RPBE//r²SCAN+rVV10 run on hydroxylated (101) surface of α-cristobalite SiO2, 4.9 OH nm⁻², all single silanols, reaction O-MoCl4* + Si2H6 → O-MoHCl3* + SiH2(SiH3)Cl (ligand swap with a co-reactant; following O-H* + MoCl5 → O-MoCl4* + HCl; the grafted Mo is bonded to one O of the surface), cell cross-section 1.63 nm² parallel to the surface (remark: not checked against measurements) finished: surface reaction barrier from the adsorbed reactant, E_act = 0.82 eV, energy of the transition state above the separated reactants = 1.04 eV, reverse reaction barrier relative to the adsorbed product state = 0.64 eV, energetic span δE, max(E_j − E_i) with state j after state i, desorption included = 1.04 eV
HSE06-D3(BJ)//r²SCAN+rVV10 run on F-covered Si(110) with one adatom bound to each topmost Si, etch step (*Si)(*SiF)2SiF + HF(g) → (*SiF)2SiF2 + *SiH (HF breaking the Si-Si back bond), computational cell spanning 1.25 nm² in the surface plane (remark: r2SCAN+rVV10 missed its lab check on barriers) finished: E(TS) − E(adsorbed reactants) = 1.68 eV, ΔE_TS vs. isolated reactants = 1.51 eV, reverse barrier = 2.08 eV, largest energy rise from any state to a later one on the reaction profile (overall barrier) = 1.68 eV